PBEsol predicts that Ti2Ta2Co5Ni in P4mm has a magnetic moment of 0.3 μB/atom.
SevenNet-0 (machine-learned potential) predicts that Sr₂TiNbO₆ in P4/mmm ([100] axis strained uniaxially by -1.5%) has a V/N of 13 Å³ per atom.
GFN1-xTB (tight binding) gives a 2D sheet of ZrSSe (+1.5% in-plane biaxial strain) a calculated minimum vertical band gap of 0.804 eV.
PBE predicts that Sn₃SiC₄ in P4̄3m has an enthalpy of formation of 0.6 eV/atom.
SevenNet-l3i5 (machine-learned potential) predicts that hexagonal diamond silicon in P6₃/mmc has a lowest optical-branch frequency at the BZ center (negative for an imaginary mode) of 124.5 cm^-1.
LDA gives Si2CN in R-3m a density of 3.967 g/cc, an average distance from each atom to its closest neighbor of 2.034 Å, a lattice parameter along the a axis of 2.897 Å, a lattice parameter c of 14.20 Å and an average distance from the Si site to its 6 nearest neighbors of 2.049 Å.
PBE gives AuAg2In in P3m1 (-2.4% biaxial strain in the (11-20) plane) a (112̄0) out-of-plane strain of 4.314 %.
SevenNet-l3i5 (machine-learned potential) predicts that Ga2GeSiO7 in Cm has a V/N of 11 Å³ per atom.